Calculations on LiNa3O2 in R-3m with SevenNet-l3i5 (machine-learned potential) yield a ΔH_f of -1.1 eV/atom.

Calculations on Pb4S2SeTe in Pm with DFT (LDA) yield a ΔH_f of -0.5 eV/atom.

Calculations on ScZnInO4 in R3m with DFT (LDA) (remark: doubtful: it includes the strain energy of another functional's geometry) yield a ΔH_f of -2.4 eV/atom.

With MACE-MPA-0 (machine-learned potential), we obtain for MgHgZn2O4 in P3m1 a ΔH_f of -1.5 eV/atom.

Calculations on ordered Ta0.375Nb0.625C in P3m1 with DFT-PBEsol yield a ΔH_f of -0.2 eV/atom.

With DFT-PBEsol, we obtain for HfVN2 in P-6m2 a ΔH_f of -1.4 eV/atom.

With DFT (LDA), we obtain for L12 Fe3Pt (remark: doubtful) a ΔH_f of 0.0 eV/atom.

Calculations on LiAgCO3 in P1 (P1 ordered phase, 50% dissimilar pairs) with DFT-PBEsol yield a ΔH_f of -1.3 eV/atom.

With PET-OMat-S (machine-learned potential), we obtain for PbZnS2 in P-4m2 a ΔH_f of -0.5 eV/atom.

Calculations on Al4PAsSb2 in R3m with DFT-PBEsol yield a ΔH_f of -0.2 eV/atom.

With MACE-MPA-0 (machine-learned potential), we obtain for Al2Ga2PAs3 in R3m a ΔH_f of -0.4 eV/atom.

With PET-OMAD-S (machine-learned potential), we obtain for ordered Sn0.0625Ge0.0625Si0.875 in P-42m a ΔH_f of 0.0 eV/atom.

With DFT (LDA), we obtain for Hf2CAs in R-3m a ΔH_f of -1.0 eV/atom.

Calculations on Nb4WCN4 in R3m with PET-OMat-S (machine-learned potential) yield a ΔH_f of -0.6 eV/atom.

Calculations on ordered AlP0.25As0.75 in Pmm2 with SevenNet-l3i5 (machine-learned potential) yield a ΔH_f of -0.5 eV/atom.

With revPBE, we obtain for Ta2VN3 in Immm (remark: doubtful: it includes the strain energy of another functional's geometry) a ΔH_f of -0.9 eV/atom.

Calculations on NbAg in Cmmm with r2SCAN+rVV10 yield a ΔH_f of 0.3 eV/atom.

With TPSS, we obtain for zinc blende Si0.5Sn0.5 (remark: doubtful: it includes the strain energy of another functional's geometry) a ΔH_f of 0.2 eV/atom.

With DFT-PBE, we obtain for Ti2V3Ga3 in P6_3/mcm a ΔH_f of -0.1 eV/atom.

In the lab, AlSb (zincblende, F-43m) shows a formation enthalpy of -50.2 kJ/mol (300 K). Calculations on wurtzite AlSb (Cmc2₁ starting structure) with DFT-r2SCAN yield a ΔH_f of -0.2 eV/atom.

With MACE-MPA-0 (machine-learned potential), we obtain for CaPt5 in P6/mmm a ΔH_f of -0.5 eV/atom.

With DFT-r2SCAN, we obtain for ZrTaGe2 in R-3m (remark: doubtful: it includes the strain energy of another functional's geometry) a ΔH_f of -0.4 eV/atom.

Calculations on ZnIn2S4 in Ama2 with DFT-PBEsol yield a ΔH_f of -0.6 eV/atom.

Calculations on Zn2SSe in F-43m with AM05 yield a ΔH_f of -0.7 eV/atom.